First-principles data

monoclinic Ga₂AlAsTe₃ (Cm)
functional: r²SCAN+rVV10
elastic constant (C46): 6.0 GPa